{"formula": "CH3CO* dissociation to CH3C* + O* at the (100) surface of rhodium", "xc": "harmonic transition-state theory on r2SCAN+rVV10//rev-vdW-DF2", "remark": "the same calculation in rev-vdW-DF2 missed its lab check on barriers", "log10 of the forward rate constant in s⁻¹ at 200 °C": 2.5, "log10 of the forward rate constant in s⁻¹ at 300 °C": 4.3, "log10 of the forward rate constant in s⁻¹ at 400 °C": 5.6, "log10 kb (s⁻¹ per site, unit coverages) at 300 °C": 1.5}
{"formula": "the reaction (Cp)* → cyclo[CCHCHCHCH]* + H* on Ir(100)", "xc": "harmonic transition-state theory on RPBE//rev-vdW-DF2", "log10 of the forward rate constant in s⁻¹ at 200 °C": 0.7, "log10 of the forward rate constant in s⁻¹ at 300 °C": 2.9, "log10 of the forward rate constant in s⁻¹ at 400 °C": 4.5, "log10 kb (s⁻¹ per site, unit coverages) at 300 °C": 7.1}
{"formula": "reaction Ru(cymene)(chd)* → Ru(cyclo[C(CH(CH2)(CH3))CHCHC(CH3)CHCH])(chd)* + H* on Ru(10-15) precovered with 0.6 cymene per nm²", "case": "1.69 nm² cell, chd: 1,3-cyclohexadiene, cymene: p-cymene", "xc": "harmonic transition-state theory on r2SCAN+rVV10//rev-vdW-DF2", "remark": "the same calculation in rev-vdW-DF2 missed its lab check on clean surfaces' barriers; an adsorbate's ring lies on the surface, and has nearly left its metal; it may split as it lands; the search may have missed a lower arrangement of the layer; may be too fast, as any rise to the separated fragments isn't counted", "log10 of the forward rate constant in s⁻¹ at 200 °C": 7.2, "log10 of the forward rate constant in s⁻¹ at 300 °C": 8.2, "log10 of the forward rate constant in s⁻¹ at 400 °C": 8.9}
{"formula": "reaction AlH3(N(CH3)3)* → AlH3* + N(CH3)3* on Mo(110) precovered with 2.3 (Cp) per nm²", "case": "1.75 nm² of surface per periodic cell", "xc": "harmonic transition-state theory on RPBE//rev-vdW-DF2", "remark": "it may split as it lands; may be too fast, as any rise to the separated fragments isn't counted", "log10 of the forward rate constant in s⁻¹ at 200 °C": 6.8, "log10 of the forward rate constant in s⁻¹ at 300 °C": 8.1, "log10 of the forward rate constant in s⁻¹ at 400 °C": 8.9}